DFT results

Q: What does DFT-PBEsol give for AlScY2O6 [C2/m]?
A: The speed of sound (shear waves, polycrystal) is 3.864 km/s and the Debye temperature Θ_D from the average sound velocity is 576.0 K.